- the reaction HI* → H* + I* on Ir(111) precovered with 7.8 Cl per nm², 1.03 nm² cell: harmonic transition-state theory on RPBE//rev-vdW-DF2 (remark: the layer rearranges into a higher form than its reference, and a lower one may exist; the search may have missed a lower arrangement of the layer) log10 of the backward rate constant in s⁻¹ (300 °C, per site at unit coverages) 5.4
- adsorbed OH on a bare β-Si3N4 (10-10) surface, coverage 0.76 per nm², intact: rev-vdW-DF2//r2SCAN+rVV10 (remark: not checked against measurements) adsorption energy (negative if bound) -5.65 eV